When HfV2Al3In in Fmm2, #42 is calculated with LDA, the electronic density of states near the Fermi level (within about 0.4 eV) is 0.610 states/eV per atom. We ran SOGGA11 on Sr4MgS5 in I4/mmm, #139 and found that its directionally averaged hole effective mass (harmonic mean) is 0.666 m₀.